cubic Y2O3, point defect Al(Y), charge +2, spin 1, on the Y site with 6 O at a mean 2.28 Å, about C2 symmetry, nucleus: Y with 6 O at 2.22 to 2.48 Å, 2.34 Å from the atom with the most spin, mean of 2 alike; HSE06; net spin within the atom's Voronoi cell: -0.007 electrons; s-orbital spin population in the atom's PAW sphere: -0.001 electrons; net p-electron spin within the atom's projector augmented-wave sphere: -0.005 electrons; atomic d spin population ρd (PAW sphere): -0.007 electrons